1. GaSb/In0.1875Al0.8125As0.5Sb0.5 on a (001) GaSb substrate: HSE06 with spin–orbit coupling conduction-band offset (second layer minus the first layer) 0.217 eV, valence-band offset (first layer minus the second layer) 0.594 eV, theoretical band gap Eg of the first layer 0.589 eV, theoretical band gap Eg of the second layer 1.400 eV
2. Cr(100) (Im-3m) on Mo2N(001) (I41/amd): r2SCAN+rVV10 W_sep 4.71 J/m^2, shortest nearest-neighbor distance across the interface 1.94 angstrom, contact potential difference (CPD) 0.08 eV
3. single-layer GaSe/Ti(10-11) interface: r2SCAN+rVV10 (remark: the sheet didn't stay whole) unrelaxed W_sep 4.593 J/m^2, equilibrium interlayer distance deq 1.825 angstrom, contact work function 4.264 eV, vacuum level shift on adding the 2D layer 0.717 eV
4. R-3m Pt2Te3(0001) on I-43d Bi4Si3O12(110): r2SCAN+rVV10 with HSE06 band edges (remark: this method failed a lab check: a barrier's change between two metals on one substrate) p-type Schottky barrier height 3.08 eV